Simulation summary

Calculations on a sheet of B6C3SeS2 with HSE (remark: doubtful) yield an IP of 5.3 eV.
Calculations on a freestanding sheet of LaScTe<sub>3</sub> in P3m1 (2 monolayers) with DFT-LDA (remark: doubtful) yield an IP of 4.5 eV.